Computed values

[DFT (r2SCAN)] Fe2Rh8Zn2SnPb3 in I4/mmm: volume = 16 Å3/atom